Simulation summary

We ran r2SCAN meta-GGA on the ordered In0.2Al0.8As0.6Sb0.4(010) surface in Imm2 (6.3-Å-thick slab) and found that its E_surf is 0.74 J/m².
When CNaNpO5 in Pmn21 is calculated with TASK, the largest atomic spin magnetic moment is 2.288 Bohr magnetons.
We ran r2SCAN meta-GGA on a tungsten-for-titanium substitution in O4Sn2Ti in P42/mbc (sublattice concentration 1/4) (remark: doubtful) and found that its net spin magnetic moment per cell is 0.500 Bohr magnetons and its largest atomic spin magnetic moment is 0.191 Bohr magnetons.
When the (001) surface of Zr3Al2O in P4132 (7.3 Å film) is calculated with DFT-LDA (remark: doubtful: it includes the strain energy of another functional's geometry), the E_surf is 2.11 J/m².
When the CoMnSn4(100) surface in I422 (9.6-Å-thick slab) is calculated with HSE06 hybrid DFT, the theoretical energy gap is 0.00 eV.
When a neutral Y interstitial in Y2PTe in R-3m (28-atom cell, from the pure elements) is calculated with r2SCAN+SOC (remark: doubtful: it includes the strain energy of another functional's geometry), the energy of formation is 5.00 eV.
When LaYSbO4I in I4/mmm is calculated with SevenNet-l3i5 (machine-learned potential), the volume is 18.9 A^3/atom.
We ran TASK on the CaNbO4(110) surface in P-1 (3.7-Å-thick slab) and found that its conduction band minimum below the vacuum level is 2.25 eV.
We ran r2SCAN meta-GGA on the (010) surface of NaTmS2O8 in P21/m (6.9 Å film) and found that its net spin moment is 0.17 μ_B/atom.
We ran PET-OMat-S (machine-learned potential) on the (100) surface of Hf4NbC5 in I4/m (3.6 Å film) and found that its E_surf is 2.47 J/m².
We ran r2SCAN+D3(BJ)+SOC on the AsGa4NP2(11-20) surface in P3m1 (7.4-Å-thick slab) and found that its conduction band minimum below the vacuum level is 3.99 eV.
When Al2Lu3NSc3 in Fmm2 is calculated with r2SCAN meta-GGA, the B_0 is 78 GPa.
When a (001) film of Al2Cr (~12 Å thick, outermost Al replaced by Ga) is calculated with HSEsol, the theoretical energy gap is 0.00 eV.
We ran v2-sregTM on ordered Ta0.5Nb0.5WS4 in P-6m2 and found that its electronic DOS in a window of about ±0.4 eV centered on the Fermi energy is 0.355 states/eV per atom.
When ordered K1.5Na0.5O in P-3m1 is calculated with DFT (PBEsol) (remark: doubtful), the directionally averaged hole effective mass (harmonic mean) is 5.188 m_0.
When fcc H2Y is calculated with r2SCAN meta-GGA, the electronic DOS in a window of about ±0.4 eV centered on the Fermi energy is 0.201 states/eV per atom.